Computed values

## gas-phase dissociative ionization e⁻ + Al(nPr)Cl2 → AlCl2 + nPr⁺ (rearranged) + 2 e⁻
ωB97M-V//ωB97X-D3(BJ) results
remark: not checked against measurements
thermodynamic threshold energy at 0 K: 10.55 eV

## gas-phase ion-pair formation e⁻ + GaMe(iBu) → Ga(iBu)⁺ + CH3⁻ + e⁻
CCSD(T)//ωB97X-D3(BJ) results
remark: not checked against measurements
thermodynamic threshold energy at 0 K: 8.68 eV

## the gas-phase dissociative electron attachment e⁻ + Fe(iPr-amd) → Fe + iPr-amd⁻, iPr-amd: N,N'-diisopropylacetamidinato
r2SCAN-D4//ωB97X-D3(BJ) results
remark: not checked against measurements; a ground state's spin is unsure
thermodynamic threshold energy at 0 K: 1.31 eV

## gas-phase dissociative ionization e⁻ + NEtMe2 → NMe2 + C2H5⁺ + 2 e⁻, parent molecule: ethyldimethylamine
CCSD(T)//ωB97X-D3(BJ) results
thermodynamic threshold energy at 0 K: 11.40 eV

## reaction Si2H6(g) + e⁻ → Si2H5(g) + H⁻(g)
r2SCAN-D4//ωB97X-D3(BJ) results
remark: not checked against measurements
thermodynamic threshold energy at 0 K: 2.91 eV

## the gas-phase dissociative electron attachment e⁻ + MoOCl(OtBu) → MoCl(OtBu)⁻ + O
PBE0-D3(BJ)//ωB97X-D3(BJ) results
remark: not checked against measurements
thermodynamic threshold energy at 0 K: 5.06 eV

## BiF4⁺ formation from gas-phase BiF5 (e⁻ + BiF5 → BiF4⁺ + F + 2e⁻)
B2GP-PLYP-D3(BJ)//ωB97X-D3(BJ) results
remark: not checked against measurements
thermodynamic threshold energy at 0 K: 13.78 eV

## gas-phase dissociative ionization e⁻ + GaH(OEt) → Ga(OEt)⁺ + H + 2 e⁻
ωB97M-V//ωB97X-D3(BJ) results
remark: not checked against measurements
thermodynamic threshold energy at 0 K: 9.79 eV